Computed values

Crystal & Symmetry & Case & Functional & Remark & Result \\
\hline
Hf3PtS4Te4 & P2/m & nanosheet, 2-layer & MS-PBEl & - & density of states within about 0.2 eV of the Fermi energy 0.274 states/eV per atom \\
FeAu4 & - & (101)-oriented slab, slab thickness ca. 8 Å, Miller indices {551} referred to the underlying cubic lattice & r2SCAN meta-GGA & - & density of states within about 0.2 eV of the Fermi energy 0.459 states/eV per atom; near-EF spin polarization -32.37 %; maximum site-projected spin moment 3.243 μ_B \\
SrNi4Ga2 & I4/mcm & (101)-oriented surface, film 13.1 angstroms in thickness & r2SCAN+rVV10 & - & density of states within about 0.2 eV of the Fermi energy 0.737 states/eV per atom \\
V5RhPt4 & P4/mmm & (101)-oriented surface, film 10.6 angstroms in thickness & HSE06 hybrid DFT & - & density of states within about 0.2 eV of the Fermi energy 0.587 states/eV per atom \\
ordered Zr0.25Ti0.75Te2 & R-3m & nanosheet, 3-layer & DFT-LDA & doubtful & density of states within about 0.2 eV of the Fermi energy 0.396 states/eV per atom \\
IrCo2Cu2Al5 & C2/m & (010)-oriented surface, film 6.0 angstroms in thickness & GGA-PBEsol & - & density of states within about 0.2 eV of the Fermi energy 0.552 states/eV per atom \\
SrAg2GaSi & - & (100) film, about 9 Å thick (on the ordered crystal's own axes) & r2SCAN meta-GGA & - & density of states within about 0.2 eV of the Fermi energy 0.339 states/eV per atom \\
AgZnGa & P3m1 & (11-20) surface, 7.3 Å film & GGA-PBEsol & - & density of states within about 0.2 eV of the Fermi energy 0.395 states/eV per atom \\